First-principles data

According to hybrid DFT (HSE06), the La-for-Si substitution in the near-interface region of SiO2 on polar-oriented 4H-SiC (SiC side of interface 2 between C-face 4H-SiC(000-1) and SiO2, depth 0.9 Å, site with bonds to 4 C) (remark: one site in one model; this method missed its lab check) has an A_iso(C-13) at the site of maximum spin density, q = -2 of 56.5 MHz.